Simulation summary

clean Si(111)-2×2 with adatoms, band of the symmetric Ge-H stretch of GeH3 bonded to Si (one mode per cell) at the reacting site after the step GeH4(g) → GeH3* + H* (at an adatom and the nearest rest atom (bare Si and bare Si)), slab model with a cell area of 1.5 nm² by rev-vdW-DF2 (remark: not checked against measurements; the product may have lower forms) => IR intensity per cell with the field normal to the surface 72 km/mol